DFT results

Ru(C2H5)Cp(CO)2 adsorbed on Ru(10-15) precovered with 1.8 (Cp) per nm², 1.69 nm² surface supercell
functional: optB88-vdW//rev-vdW-DF2
remark: the same calculation in rev-vdW-DF2 missed its lab check on clean surfaces; it binds differently on the clean surface
change in adsorption energy from the clean surface (positive if weaker): 0.14 eV

SiCl4 adsorbed on Ni/Si-terminated NiSi(111) precovered with 1.9 (EtCp) per nm², 1.54 nm² cell
functional: r2SCAN+rVV10//rev-vdW-DF2
remark: the same calculation in rev-vdW-DF2 missed its lab check on clean surfaces; the clean surface's cell may differ in width
change in adsorption energy from the clean surface (positive if weaker): -0.03 eV

CH2OH on Ir(111) in the presence of preadsorbed EtCp (1.9 ligands/nm²), 1.61 nm² surface supercell
functional: RPBE//rev-vdW-DF2
remark: the same calculation in rev-vdW-DF2 missed its lab check on clean surfaces; the clean surface's cell may differ in width
change in adsorption energy from the clean surface (positive if weaker): 0.08 eV

MoO2Br2 on CO-precovered Mo(321) (7.2 CO/nm²), 1.11 nm² surface supercell
functional: optB88-vdW//rev-vdW-DF2
remark: the same calculation in rev-vdW-DF2 missed its lab check on clean surfaces; the layer rearranges into a higher form than its reference, and a lower one may exist; it may split as it lands; an adsorbed state may be short-lived
change in adsorption energy from the clean surface (positive if weaker): 1.72 eV